Computed values

cubic CuRh₂O₄ by r²SCAN (remark: doubtful) -> DOS near EF (about ±0.4 eV) 0.578 states/eV per atom, spin polarization near the Fermi level -54.16 %
GeSiO4 (space group Cmmm) by HSE -> computed lowest direct band-gap energy E_dir 5.123 eV
rhombohedral Al₆InN₇ (space group No. 166), P = 6 GPa by SevenNet-l3i5 (machine-learned potential) -> volume per atom 9 Å^3/atom
FeCr2S2Se2 (space group C2/m) by GGA-PBE -> a 12.66 Å, unit-cell parameter b 3.492 Å, unit-cell parameter c 6.188 Å, mass density 5.207 g/cm³, average nearest-neighbour interatomic distance 2.437 Å, cell angle beta (conventional cell) 117.1 degrees
trigonal ordered W₀.₅Mo₀.₅S₀.₅Se₁.₅ (space group No. 156), +1.6% strain applied along the [112̄0] axis by GFN1-xTB (tight binding) -> computed lowest direct band-gap energy E_dir 0.941 eV
Ga3Al2As3Bi2 (space group R3m) by MACE-MPA-0 (machine-learned potential) -> softest optical mode frequency at q = 0 (negative if unstable) 28.37 cm⁻¹
PdNi3Si4 (space group Pm), -1.5% biaxial strain in the (001) plane by GGA-PBE -> DOS near EF (about ±0.2 eV) 0.279 states/eV per atom
Li3La (space group P4/mmm) by r²SCAN (remark: doubtful) -> volume per atom 28 Å^3/atom
GdYN2 (space group P-6m2) by AM05+U -> volume per atom 17 Å^3/atom
monoclinic TiVGeSi₃ (space group No. 5), +1.6% strain applied along the [001] axis by PET-MAD-S 1.6 (machine-learned potential) -> E_strained − E_unstrained 3.508 meV per atom, uniaxial normal stress (compression negative) 5.052 GPa
orthorhombic CdCoF₄ (space group No. 65), (110)-layered antiferromagnetic order by HSE03 -> magnetic moment per atom 0.0 μ_B/atom
2H delafossite AgAlO₂, (0001)-plane biaxial strain: +1.5% by WC -> E_strained − E_unstrained 5.466 meV per atom, mean in-plane stress (negative in compression) 4.988 GPa
trigonal Ga₃B₃N₅As (space group No. 156) by LDA -> DOS near EF (about ±0.4 eV) 0.107 states/eV per atom
rhombohedral TlBiS₂ (space group No. 166), +1.5% biaxial strain in (0001), no Poisson relaxation by PET-OMat-S (machine-learned potential) -> E_strained − E_unstrained 3.638 meV per atom, mean in-plane stress (negative in compression) 1.362 GPa
orthorhombic ordered Sn₀.₅Ge₀.₅O₂ (space group No. 31), (010)-plane biaxial strain: -1% by GGA-PBE -> volume per atom 11 Å^3/atom
cubic Cu₄NH (space group No. 215), (001)-plane biaxial strain: +1.2% by GGA-PBEsol (remark: without LO-TO splitting) -> highest phonon wavenumber at q = 0 (without LO–TO splitting) 1378 cm⁻¹